Formula  Symmetry  System  Theory  Remark  Result
GaSb  F-43m  slip by 1/2[1-10] on the (111) plane, in the shuffle set, under 2% tensile biaxial strain in the plane  HSE06 on r2SCAN geometries  not checked against measurements; the cell has little or no gap  unstable stacking fault energy γ_usf with relaxation only normal to the slip plane 1113 mJ/m²
wurtzite AlN doped with Si (12.5% of cation sites), charge-compensated by cation vacancies (4.17% of cation sites)  -  stress-free, one quasi-random Al40Si6N48 cell, uniform polarization reversal through the layered hexagonal structure  r2SCAN  the same calculation in r2SCAN+rVV10 missed its lab check; real films switch at far lower fields  theoretical intrinsic coercivity from the steepest slope of the polarization-reversal path, forward 32.0 MV/cm; intrinsic coercive field from the maximum slope of the switching path, backward 31.0 MV/cm
amorphous indium-zinc oxide (5:1 In:Zn)  -  In atom (bonded to 6 O; 3.91 Å from the defect) (the higher in coupling of 2 such) at an O vacancy holding two H (charge 0; as two H on metals; the missing O was bonded to 4 In and 1 Zn; nearest metals Zn at 1.7 Å, In at 2.4 Å, In at 2.6 Å, In at 2.7 Å and In at 2.7 Å)  LAK on r2SCAN geometries  such values missed their lab check, which had only other elements; a learned potential made the glass  C_Q (e²qQ/h) of ¹¹⁵In 227 MHz
initially bare rutile SnO2(110), after adsorbing 3.1 HCl per nm²  -  1.29 nm² cell  HSE06//r2SCAN+rVV10  sensitive to the slab's thickness  E_VBM − E_vac for the upper half of the slab -8.60 eV; LUMO energy of the top half of the slab with respect to the vacuum level -5.45 eV
O interstitial in amorphous Ga2O3  -  at a site where it rests at charge 0 as a peroxide ion, with O bonded to Ga at 1.88 Å, Ga at 2.15 Å, and O bonded to Ga at 1.98 Å, Ga at 2.08 Å  HSE06 (relaxed in HSE06)  a learned potential made the glass; not checked against measurements, and a related check on crystals missed; one site in one model  effective U of the defect -0.49 eV
Ru(acac)3 adsorbed on Ru(0001) precovered with 15.7 Si per nm²  -  1.59 nm² cell, acac: acetylacetonate  RPBE//rev-vdW-DF2  the same calculation in rev-vdW-DF2 missed its lab check on clean surfaces; the search may have missed a lower arrangement of the layer; it binds differently on the clean surface  ΔΔE_ads vs. clean surface (positive = weaker binding) -0.44 eV
reaction WBr5* + Zn* → WBr4* + ZnBr* on the W(110) surface  -  -  r2SCAN+rVV10//rev-vdW-DF2  the same calculation in rev-vdW-DF2 missed its lab check; only an estimate, as no saddle converged  E_a relative to separately adsorbed reactants 0.33 eV
SiI4(ads) on TiSi(210) (Si-term., b < c < a)  -  -  rev-vdW-DF2  an adsorbate has partly split; some starts fell apart, so it may be short-lived  nearest-neighbour I_ads–Ti_surf distance 2.80 Å; shortest bond between an Si atom of the adsorbate and an Si atom of the surface 2.42 Å; nearest-neighbour I_ads–Si_surf distance 3.12 Å; r_max(I–Si), adsorbate-internal bonds 3.03 Å
cleavage of hydrogen from surface-bound CH3CHCH, with CH3CCH and H both staying adsorbed, on Al3Ta(110) terminated by aluminum  -  -  harmonic transition-state theory on optB88-vdW//rev-vdW-DF2  the same calculation in rev-vdW-DF2 missed its lab check on barriers  log10 k_fwd (s⁻¹) at 200 °C 1.4; log10 k_fwd (s⁻¹) at 300 °C 3.2; log10 k_fwd (s⁻¹) at 400 °C 4.6; base-10 logarithm of the per-site reverse rate constant in s⁻¹ at 300 °C and unit coverages 8.0
amorphous InGaZnO4 of low density (5.24 g/cm³)  -  O atom (of a hydroxyl; neighbours Ga at 1.85 Å (which has 4 O), Zn at 2.04 Å (3 O); H at 0.984 Å; 0.98 Å from the defect) at interstitial H (charge -1; as a hydroxyl; nearest metals Ga at 2.3 Å, Zn at 2.6 Å, Ga at 2.7 Å, Ga at 3.0 Å and In at 3.6 Å)  LAK on r2SCAN geometries  such values missed their lab check; a learned potential made the glass; metals trap two of the electrons, and in HSE06 such forms are almost never as stable as charge +1  ¹⁷O quadrupolar coupling constant C_Q 6.88 MHz; η_Q 0.56
free pair of neutral beryllium and titanium atoms  -  lowest electronic state found, relative to the separate atoms  scalar-relativistic PBE0  not checked against measurements  pair potential V(r) at r = 0.7 Å 89.18 eV; pair potential V(r) at r = 0.8 Å 53.57 eV; pair potential V(r) at r = 0.9 Å 32.00 eV; pair potential V(r) at r = 1 Å 19.39 eV; pair potential V(r) at r = 1.1 Å 12.18 eV; pair potential V(r) at r = 1.2 Å 8.083 eV
a-SiO2 with a surface OH coverage of 4.1 per nm²  -  bis(ethylcyclopentadienyl)ruthenium adsorbed on a full inhibitor layer of benzotriazole (bound by benzotriazole + OH* → C6H4N3* + H2O; 2.1 per nm²), less one molecule per cell,, 1.45 nm² cell, gas at 10 Pa  transition-state theory on ωB97M-V//r2SCAN+rVV10  not checked against measurements; a better pose may have been missed; one patch of a glass that a learned potential made; the reference layer relaxed to a lower form; the slab has a lower form; with estimated vibrations  log10 of the equilibrium fractional coverage by the intact molecule at 250 °C, ignoring reactions -5.5